First-principles data

At the r²SCAN+rVV10 level, KCoO2 in P4/nmm shows an energy of formation of -1.50 eV/atom.

According to DFT-r2SCAN, Sr2CoB2O7 in P-42_1m has an energy of formation of -2.47 eV/atom.

According to r²SCAN+U, Mn2Fe3F15 in C2 has an energy of formation of -2.69 eV/atom.

At the r²SCAN+rVV10 level, PbSn2Br6 in C2/m shows an energy of formation of -0.89 eV/atom.

According to rev-vdW-DF2, Fr2Ta3O5Cl7 in Amm2 (no spin) has an energy of formation of -2.25 eV/atom.

At the DFT-r2SCAN level, LiZnIn2P3 in I-4m2 shows an energy of formation of -0.46 eV/atom.

At the DFT-r2SCAN level, YPtAs in P-62m shows an energy of formation of -1.27 eV/atom.

In experiments on YPd (phase not stated), the formation enthalpy is -190 kJ/mol (298 K, high temperature calorimetry). At the DFT-r2SCAN level, B2 YPd shows an energy of formation of -0.89 eV/atom.